First-principles data

Crystal; Symmetry; System; Method; Cell volume per atom [A^3/atom]
N5Nb4Ta; P-6m2; +0.5% biaxial strain in the (0001) plane; PET-OMat-S (machine-learned potential); 11.2